- chalcopyrite MgGeAs$_2$(110) on top of cubic AlAs(110): r²SCAN+rVV10 work of separation 1.70 J/m², shortest distance across 2.41 Å, interface dipole -0.205 eV
- Fd-3m LaRu2(110) on Fd-3m La2Zr2O7(110): r²SCAN+rVV10 (remark: this method failed a lab check: work of separation) work of separation 1.34 J/m²
- Fm-3m HoAs(100) on Pm-3m ScRh3(100): r²SCAN+rVV10 work of separation 3.89 J/m², shortest distance across 2.55 Å, contact potential -0.957 eV
- fcc Cu(111) on top of cubic Li$_3$Sb(111): r²SCAN+rVV10 (remark: this method failed a lab check: work of separation) work of separation 1.17 J/m²
- bcc Cs(110) on top of hexagonal MoTe$_2$(0001): r²SCAN+rVV10 shortest distance across 3.73 Å, interface dipole -2.03 eV
- P63/mmc Mg(0001) on Fddd RuAl2(001): r²SCAN+rVV10 with HSE06 band edges (remark: this method failed a lab check: a barrier's change between two metals on one substrate) electron barrier 0.711 eV, hole barrier -0.117 eV
- Zn$_2$MgS$_3$ (#36): evGW0 from r²SCAN least direct gap by evGW0 4.60 eV
- cubic BaF$_2$(110)/tetragonal Si$_3$Ge(112) [diamond structure (110)] junction: r²SCAN+rVV10 with HSE06 band edges valence offset (film less substrate) -5.77 eV, conduction offset (film less substrate) 2.24 eV
- tetragonal Nb$_3$B$_2$(110) on top of perovskite YScO$_3$(100): r²SCAN+rVV10 shortest distance across 2.17 Å, interface dipole 2.07 eV
- LuSeO$_3$F (#11): r²SCAN+rVV10 theoretical band gap 4.16 eV
- Ga$_2$AsSb(001)–HfSi interface: DFT (r2SCAN) interface energy 0.658 J/m²
- SrS$_3$ (#51): DFT (r2SCAN) net moment 0.00 μB/atom
- Fm-3m Ni(100) on P43212 ZnP2(001): r²SCAN+rVV10 shortest distance across 2.18 Å, interface dipole 0.805 eV
- fcc Ag(111) on top of rhombohedral RbDyO$_2$(10$\bar{1}$4): r²SCAN+rVV10 shortest distance across 2.37 Å, interface dipole 2.18 eV
- cubic AlP(100) on top of orthorhombic Sb$_2$Se$_3$(100): r²SCAN+rVV10 work of separation 0.499 J/m², shortest distance across 2.46 Å, interface dipole 0.709 eV
- cubic PbTiO$_3$(110) on top of trigonal BaMg$_2$P$_2$(0001): r²SCAN+rVV10 work of separation 1.19 J/m², shortest distance across 1.94 Å, interface dipole -0.0954 eV
- hexagonal Nb$_2$GaC(0001) on top of rhombohedral Ca$_2$Pt$_3$O$_8$(0001): r²SCAN+rVV10 (remark: this method failed a lab check: work of separation) work of separation 4.35 J/m²
- cubic TiW(100) [bcc (100)] on top of cubic SrTl(100): r²SCAN+rVV10 work of separation 2.33 J/m², shortest distance across 2.80 Å, contact potential -0.133 eV
- CoSi$_2$(110)/single-layer antimonene junction: r²SCAN+rVV10 (remark: the sheet didn't stay whole) unrelaxed work of separation 1.41 J/m², spacing 2.37 Å, work function of the contact 5.01 eV, change of vacuum level on adding the sheet -0.557 eV
- In0.4375Al0.5625As0.4375P0.5625/InP on In0.4375Al0.5625As0.4375P0.5625(110): HSE06 + SOC electron barrier from the first layer into the second -0.371 eV, hole barrier from the first layer into the second -0.239 eV, theoretical first layer's gap 2.03 eV, theoretical second layer's gap 1.42 eV
- In$_{0.75}$Ga$_{0.25}$P/Al$_{0.0625}$Ga$_{0.9375}$As heterojunction grown on GaAs(001): HSE06 + SOC electron barrier from the first layer into the second 0.0972 eV, hole barrier from the first layer into the second -0.339 eV, theoretical first layer's gap 1.61 eV, theoretical second layer's gap 1.37 eV
- cubic CsPbBr$_3$(110)/hexagonal Ba$_4$Ta$_2$O$_9$(10$\bar{1}$0) junction: r²SCAN+rVV10 with HSE06 band edges valence offset (film less substrate) 1.11 eV, conduction offset (film less substrate) -3.47 eV
- ZnSe(001)–Pb interface: DFT (r2SCAN) interface energy 0.332 J/m²
- P42/mnm TaO2(100) on F-43m BN(111)B, fit 2: r²SCAN+rVV10 with HSE06 band edges (remark: this method failed a lab check: a barrier's change between two metals on one substrate) electron barrier 4.04 eV, hole barrier 1.75 eV
- cubic TiN(100) on top of tetragonal Ba$_3$TiS$_5$(001): r²SCAN+rVV10 (remark: this method failed a lab check: work of separation) work of separation 0.607 J/m²
- cubic TmMg(100) contact to cubic LaP(100): r²SCAN+rVV10 with HSE06 band edges (remark: this method failed a lab check: a barrier's change between two metals on one substrate; 4f levels left out) electron barrier -0.518 eV, hole barrier 0.592 eV
- Im-3m K(110) on P21/c TaON(100): r²SCAN+rVV10 shortest distance across 2.56 Å, interface dipole -2.90 eV
- film of Mo(110) on HfO$_2$(110) (polar orthorhombic hafnia type): r²SCAN+rVV10 (remark: this method failed a lab check: a work of adhesion's change between two substrates) work of separation 1.98 J/m², work of adhesion (at most twice the metal's surface energy) 1.98 J/m², contact angle 114 degrees
- C2/m Gd3BiO3(20-1) on Fm-3m CaO(100): r²SCAN+rVV10 with HSE06 band edges (remark: 4f levels left out) valence offset (film less substrate) 3.25 eV, conduction offset (film less substrate) -1.44 eV
- monolayer MgAl$_2$Se$_4$ stacked on monolayer BiITe: HSE06 with r²SCAN's spin-orbit shift theoretical lower sheet's gap 1.17 eV, theoretical upper sheet's gap 2.10 eV
- film of Ru(0001) on rock salt-type KCl(110): r²SCAN+rVV10 spacing 2.70 Å
- tetragonal AgAlS$_2$(101) on top of cubic PbSe(110): r²SCAN+rVV10 work of separation 0.775 J/m², shortest distance across 2.41 Å, interface dipole 1.41 eV